Simulation summary

The (10-10) surface of K2AgNiBr6 (R-3) (6.3 Å film) was studied in DFT-LDA (remark: doubtful: it includes the strain energy of another functional's geometry), where its surface energy equals 0.33 J/m2.
Within SOGGA, a neutral In-on-Al antisite (site 2 of 3) in In3GaAl3P7 (Cm) (42-atom cell, from the pure elements) (remark: doubtful: it includes the strain energy of another functional's geometry) is found to have a formation energy of 0.49 eV.
orthorhombic Be3ZnSeTe3 (Pmm2, No. 25) was studied in PET-MAD-S 1.6 (machine-learned potential), where its bulk modulus equals 56 GPa.
Within r2SCAN meta-GGA, Bi on the Ge site in orthorhombic YAlGeO5 (Pbam, No. 55) (1 in 4) (remark: doubtful) is found to have a net spin moment of the cell of 0.500 μB and a largest spin moment on one atom of 0.105 μB.
orthorhombic Ca2NiCuSn4 (Amm2, No. 38) was studied in r2SCAN+rVV10, where its formation energy equals -0.46 eV/atom.
Within r2SCAN+D3(BJ)-ATM, N on the O site in cubic NaPt3O4 (Pm-3n, No. 223) (1 in 16) is found to have a substitution energy of 2.49 eV.
Within MS1, a neutral N-on-C antisite (next to 2 Hf and 4 Ta) in Hf2Ta2C3N (Pmmm) (32-atom cell, from the pure elements) (remark: doubtful: it includes the strain energy of another functional's geometry) is found to have a formation energy of -0.60 eV.
A neutral Au vacancy (next to 4 Ag and 8 Au) in tetragonal NiAu4Ag (P4/mmm, No. 123) (24-atom cell) was studied in WC, where its density of states within about 0.4 eV of the Fermi level equals 0.800 states/eV per atom.